Within r2SCAN, Ni substituting for Al at the Σ5 (310)[001] symmetric tilt grain boundary in θ-CuAl2 (substituting for Al 2.3 Å from the boundary plane, one solute atom per 0.91 nm²) (remark: not checked against measurements) is found to have a segregation energy from a substitutional site in bulk CuAl2 (negative if bound) of -0.30 eV.
Within ωB97M-V/SMD//B3LYP-D4, the oxidation of the Si-Si bond in the SiF<sub>3</sub>-SiF<sub>3</sub> cluster (a model for silicon) by the HO<sub>2</sub>⁻ anion in aqueous medium (microsolvated by 3 additional H2O, c(etchant) = 1 mol/L, oxidation in multiple steps) (remark: this method missed its lab check) is found to have an electronic energy of the reactant complex relative to the separated reactants of -34.1 kJ/mol, an electronic energy of the first transition state relative to the separated reactants (Si-O forms) of -29.4 kJ/mol, an electronic energy of the first intermediate relative to the separated reactants (adduct) of -171.5 kJ/mol, an electronic energy of the second transition state relative to the separated reactants (Si-O forms) of -165.8 kJ/mol, an electronic energy of the second intermediate relative to the separated reactants (adduct) of -177.3 kJ/mol and an electronic energy of the third transition state relative to the separated reactants (Si-O forms, Si-Si breaks, O-O breaks and 3 H transfers) of -141.2 kJ/mol.
The 10 O atoms (those within 4 Å of the defect) at an O vacancy holding one H (charge +1; as H on metal; the missing O was bonded to 1 Ga and 2 Zn; nearest metals Ga at 1.7 Å, Zn at 2.0 Å, Zn at 2.2 Å, Zn at 2.9 Å and Zn at 3.8 Å) in amorphous Ga-Zn oxide (Ga:Zn = 1:1) was studied in r2SCAN (remark: not checked against measurements; a learned potential made the glass; without the cell's charged background, about 0.2 eV higher per unit of positive charge), where its mean initial-state O 1s binding-energy shift (relative to the same atoms without the defect) equals 0.29 eV.
Within PBEsol on HSE06 geometries, the F<sub>O</sub>–W<sub>Hf</sub> pair in ordered Hf<sub>0.5</sub>Zr<sub>0.5</sub>O<sub>2</sub> (Pc) (polar orthorhombic phase, Hf and Zr in alternate (001) planes, charge +1, spin 1, on the O site with 2 Hf and 1 Zr at a mean 2.11 Å, about C1 symmetry, nucleus: Zr with 7 O at 2.03 to 2.29 Å, 3.38 Å from the atom with the most spin) (remark: hardly checked against measurements for such a metal; the isotropic part is numerically unsure by about 3 MHz; the isotropic part lacks core polarization) is found to have an isotropic ⁹¹Zr hyperfine coupling a of -8.97 MHz.
Within RPBE ΔSCF on r2SCAN+rVV10 geometries, a C atom (bonded to 3 H and N; C-N 1.45 Å; one of 2 alike) of intact adsorbed Ta(NMe2)5 on clean Si-Co-Si trilayer-terminated CoSi<sub>2</sub>(111) (areal coverage of 0.91 per square nanometer) (remark: not checked against measurements; at best metastable, as a reacted form is lower; the hole is probably overscreened in this small cell; a charge-transfer final state, so the main line may lie higher) is found to have a core-level C 1s binding-energy shift (relative to C bonded to 3 H and N in gaseous Ta(NMe2)5, after adding the adsorbate-free surface's work function) of 1.18 eV.
Within PBEsol ΔSCF on r2SCAN+rVV10 geometries, a surface O atom (bonded to 3 Zr, and to Si of the adsorbate; 0.9 Å below the adsorbate-free surface's top heavy atom) beside the adsorbed product of the step O-H* + SiH2Cl2 → O-SiH2Cl* + HCl on hydroxylated m-ZrO<sub>2</sub>(-111) at a bridging OH coverage of 4.5 nm⁻² (areal coverage of 0.75 per square nanometer) (remark: its lab check passed, but had no case like this; the product may have lower forms) is found to have a core-level O 1s binding energy (from the vacuum level of the adsorbate-free surface, calibrated to one measured line) of 535.42 eV and a core-level O 1s binding-energy shift (relative to the substrate's own line) of 0.59 eV.
Vanadium interstitial migration in tantalum hemicarbide (P-3m1) was studied in optB86b-vdW on r2SCAN geometries (remark: not checked against measurements), where its migration barrier (within the (001) plane) equals 2.79 eV, its upper bound on the migration barrier (in all three dimensions) equals 4.11 eV and its solution energy at the highest saddle (against bulk V) equals 8.17 eV.
Within HSE06-D3(BJ)//r2SCAN+rVV10 with a CCSD(T) cluster correction, the reaction N-H* + N-Si(NH2)3* → (N)2Si(NH2)2* + NH3 (condensation; following N-H* + SiCl4 → N-SiCl3* + HCl and then N-SiCl3* + NH3 → N-SiCl2(NH2)* + HCl and then N-SiCl2(NH2)* + NH3 → N-SiCl(NH2)2* + HCl and then N-SiCl(NH2)2* + NH3 → N-Si(NH2)3* + HCl; the grafted Si is bonded to one NH of the surface) on NH<sub>2</sub>/NH-terminated β-Si<sub>3</sub>N<sub>4</sub>(0001) (6.0 and 6.0 nm⁻², respectively) (1.50 nm² surface cell) (remark: not checked against measurements; includes a rearrangement after desorption; the by-product is still bonded) is found to have a desorption energy of the gaseous product of -1.23 eV.
Within HSE06, a Mg<sub>Hf</sub> center in o-hafnia (Pca2<sub>1</sub>) (M<sub>tot</sub> = 1 μ_B at q = +1, M<sub>tot</sub> = 0 μ_B at q = 0, metastable state at q = 0) (remark: the same atoms are lower as another defect; such values missed their lab check) is found to have an effective phonon energy (charge +1, along the +1/0 configuration coordinate) of 29 meV, a relaxation energy (charge 0, from the geometry of charge +1) of 1.43 eV, a Huang Rhys factor (charge 0, from the geometry of charge +1) of 37, an effective phonon energy (charge 0, along the +1/0 configuration coordinate) of 34 meV and an emission width at 0 K (electron capture at charge +1) of 0.57 eV.
Within r2SCAN, interstitial Cr in TiSi2 (Cmcm) is found to have a Bader charge of Cr of -0.47 e, a magnetic moment of Cr of 0 μB, a relaxation volume of 20.8 Å³, a shortest Cr-Si distance of 2.17 Å and a shortest Cr-Ti distance of 2.59 Å.
a (10-10)-oriented silica surface (P3<sub>1</sub>21) (α-quartz structure, 17.0 Å slab, a corrugated cut whose sides interlock by 1.15 Å, with O outermost on both sides, reconstructed in a cell of 7.31 × 7.31 Å at 96°, on one of the slab's two faces, for the O atom 1.04 Å below the outermost atom) was studied in r2SCAN (remark: the slab may have begun to change phase, so it may depend on the thickness; may depend on the slab's thickness), where its Bader charge equals -1.62 e and its shortest O-Si distance equals 1.634 Å.
Within ωB97M-V//r2SCAN+rVV10, the reaction Ga(CH3)3(g) → Ga(CH3)2* + CH3* (dissociative adsorption; Ga(CH3)2 goes to the N atom and CH3 to the Ga atom) at two bonded surface atoms (bare Ga and bare N) on clean GaAs(110) surface (surface cell area 1.35 nm²) (remark: not checked against measurements) is found to have a reaction energy (from the separated reactants to the product) of -1.96 eV.
the homogeneous gas reaction in which RuH<sub>3</sub>F<sub>2</sub> and SiH<sub>4</sub> swap ligands to yield RuH<sub>4</sub>F and SiH<sub>3</sub>F was studied in CCSD(T)//ωB97X-D3(BJ) (remark: not checked against measurements), where its reaction enthalpy at 298 K equals -146.7 kJ/mol.
Within RPBE at r2SCAN's lattice, interstitial H next to interstitial O in hexagonal La2O3 (P-3m1) (charge +1, at a 6-fold site of O, C1 symmetry, local vibrational mode: the 2nd highest of 4, a bend or wag of H across its bond to O) is found to have a harmonic wavenumber of 1111 cm-1.
An O atom (bonded to 2 Ga and 1 Zn; to 1 Ga and 2 Zn without the defect; 3.64 Å from the defect) at an O vacancy holding one H (charge +1; as H on metal; the missing O was bonded to 1 In, 1 Ga and 1 Zn; nearest metals Zn at 1.9 Å, In at 2.2 Å, In at 3.0 Å, Zn at 3.1 Å and Zn at 3.1 Å) in amorphous In-Ga-Zn oxide (In:Ga:Zn = 2:1:3) was studied in HSE06 on r2SCAN geometries (remark: such values missed their lab check; a learned potential made the glass; includes a lasting rearrangement of the glass), where its quadrupole coupling C_Q of ¹⁷O equals 5.75 MHz.
An O atom (bonded to 4 In; 3.13 Å from the defect) at an O vacancy holding one H (charge -1; as H on metal; the missing O was bonded to 1 In, 1 Ga and 1 Zn; nearest metals Zn at 1.5 Å, Ga at 1.8 Å, In at 2.0 Å, Ga at 2.7 Å and Zn at 3.5 Å) in amorphous mixed oxide of indium, gallium and zinc in the atomic proportions 2:1:1 was studied in r2SCAN (remark: not checked against measurements; a learned potential made the glass; the structure isn't a minimum in HSE06; it may ionize in a larger cell; metals trap two of the electrons, and in HSE06 such forms are almost never as stable as charge +1; without the cell's charged background, about 0.2 eV higher per unit of positive charge; with the core hole its sign may differ), where its initial-state O 1s binding-energy shift (relative to its element's mean in the defect-free film) equals -0.50 eV and its initial-state O 1s binding-energy shift (relative to the same atom without the defect) equals -0.10 eV.
Within ωB97X-D3(BJ), the vapor-phase conversion of RuF5 and TiCl4 into RuClF4 and TiCl3F by exchange of ligands is found to have a Ru-F distance (reacting bond in the first reactant) of 1.83 Å, a Ru-F Mayer bond order (reacting bond in the first reactant) of 0.89, a Hirshfeld charge on the Ru in the first reactant of 1.02 e, a Ti-Cl distance (reacting bond in the second reactant) of 2.16 Å, a Ti-Cl Mayer bond order (reacting bond in the second reactant) of 1.20 and a Hirshfeld charge on the Ti in the second reactant of 0.42 e.
Within r2SCAN+rVV10 on rev-vdW-DF2 geometries, an ordered monolayer of the thiol C11H22S (R-SH → RS* + H*, R = undec-10-enyl, H* on a surface anion) on clean wurtzite ZnO(10-10) (2.98 molecules/nm², 1 per cell) (remark: this kind of calculation missed its lab check; such changes were mostly too negative) is found to have a change in work function on coating (the step in the vacuum level, with no band bending) of -0.98 eV.
A Cl atom (bonded to Mo, and to Rh of the surface; one of 2 alike) of intact adsorbed MoOCl4 on Rh(111) (clean surface) (areal coverage of 1.01 per square nanometer) was studied in RPBE ΔSCF on r2SCAN+rVV10 geometries (remark: its lab check passed, but had no case like this; at best metastable, as a reacted form is lower), where its core-level Cl 2p3/2 binding energy (from the Fermi level, calibrated to one measured line) equals 198.34 eV.
Within HSE06, the Al<sub>Ti</sub>–F<sub>O</sub> pair in rutile titanium dioxide (charge +1, spin 1/2, about C1 symmetry, nucleus: O with 3 Ti at 1.90 to 2.01 Å, 2.79 Å from the atom with the most spin, mean of 2 alike) is found to have an isotropic ¹⁷O hyperfine coupling a of -4.72 MHz, an axial ¹⁷O hyperfine coupling b (A∥ = a + 2b) of -3.76 MHz, a quadrupole coupling eQVzz/h of ¹⁷O of 1.71 MHz, a field-gradient asymmetry η of 0.89, a net spin on the atom (in its Voronoi cell) of 0.020 electrons and a net s spin on the atom (in its PAW sphere) of 0.001 electrons.
Ga on Si's site next to interstitial Ni in diamond cubic Si (Fd-3m) (charge -1, atom: Ni with 6 Si at 2.30 to 2.38 Å, part of the defect) was studied in HSE06 ΔSCF on r2SCAN geometries (remark: such values missed their lab check, which had only other elements; one k-point can split like atoms by about 0.3 eV), where its core-level Ni 2p binding-energy shift (relative to interstitial Ni at charge 0) equals -0.43 eV.
Within r2SCAN, HfO<sub>2</sub> (polar orthorhombic Pca2₁) doped with Sc on 6.25% of the cation sublattice and charge-balanced by vacancies on 1.56% of O sites ((001) epitaxial film, 0% biaxial strain, alloy modeled by one Hf<sub>30</sub>Sc<sub>2</sub>O<sub>63</sub> SQS, polarization reversal of 32 formula units along the lowest path found without constraints) (remark: not checked against measurements; the path passes a structure below both polar states) is found to have a switching barrier of 32.6 meV per formula unit.
The Ti<sub>Hf</sub>–V<sub>Hf</sub> pair in hafnon (hafnium silicate) (q = -2) was studied in r2SCAN (remark: such values missed their lab check, which had only other elements), where its initial-state Hf 4f binding-energy shift from the perfect crystal (one atom 4.3 Å from the defect's centre) equals -1.09 eV.
layered-hexagonal Al<sub>0.75</sub>Sc<sub>0.25</sub>N (constrained flat) with O at a 6.25% anion-site fraction and cation vacancies at a 2.08% cation-site fraction for charge balance (epitaxially strained to the (0001) plane of the wurtzite phase at +3% biaxial strain, single Al<sub>35</sub>Sc<sub>12</sub>N<sub>45</sub>O<sub>3</sub> SQS) was studied in r2SCAN+rVV10, where its effective coordination number of O equals 3.0 and its mean bond length of O equals 1.914 Å.